First-principles data

When Ba₃NpTi₂O₉ (#164) is calculated with r²SCAN, the electron effective mass in the ab plane is 1.2 m0 and the electron effective mass along the c axis is 1.5 m0.
We ran r²SCAN+U on La₂Mn₃Sb₃O₁₄ (#12) and found that its me* (⊥ ab) is 1.4 m0, its effective electron mass in the b direction is 2.1 m0 and its electron effective mass along a is 6.3 m0.
We ran r²SCAN+rVV10 on Rb₂AgSrCl₅ (#36) and found that its electron effective mass along a is 0.40 m0, its electron effective mass along the c axis is 0.47 m0 and its effective electron mass in the b direction is 0.57 m0.
When BaSrMn2O5 (P4/mmm) is calculated with r²SCAN+U, the electron effective mass in the ab plane is 0.73 m0.